Computed values

- monolayer SnS2 on W(110): r²SCAN+rVV10 (remark: the sheet didn't stay whole) work of separation without relaxation 7.588 J/m^2, vertical distance between the monolayer and the surface 1.777 Å, work function Φ of the contact 4.913 eV, ΔE_vac on adding the sheet 0.960 eV
- In0.5625Al0.25Ga0.1875As/In0.5Al0.0625Ga0.4375As on InP(001): HSE06 + SOC electron barrier from In0.5625Al0.25Ga0.1875As into In0.5Al0.0625Ga0.4375As -0.151 eV, hole barrier from In0.5625Al0.25Ga0.1875As into In0.5Al0.0625Ga0.4375As -0.089 eV, theoretical band gap Eg of In0.5625Al0.25Ga0.1875As 0.981 eV, theoretical band gap Eg of In0.5Al0.0625Ga0.4375As 0.742 eV